Simulation summary

We ran HSE06 on Y substituting for Zr (YZr) in zirconium oxide (ZrO₂) in Pca2₁ and found that its (+1/-1) CTL above the VBM is 0.84 eV and its (+1/-1) CTL below the CBM is 4.67 eV.

We ran HSE06 on a S self-interstitial (Sᵢ) in orthorhombic GeS₂ (remark: From another starting structure this defect rearranged the whole cell, so a lower form exists, its energies are upper limits, and its levels may be wrong) and found that its (+2/0) CTL above the VBM is 0.85 eV and its (+2/0) CTL below the CBM is 2.68 eV.